1. clean (0001) surface of ruthenium, surface Ru atom (bonded to 9 Ru, and to Xe of the adsorbate; level with the adsorbate-free surface's top heavy atom) beside reacted XeF2 (split into Xe (on Ru) and 2 × F (on Ru)), adsorbed at a surface density of 0.99 × 10¹⁴ per cm²: PBEsol ΔSCF on r2SCAN+rVV10 geometries (remark: its lab check passed, but had no case like this; other products may be lower) core-level Ru 3d5/2 binding energy (from the Fermi level, calibrated to one measured line) 279.67 eV, core-level Ru 3d5/2 binding-energy shift (relative to the substrate's own line) -0.33 eV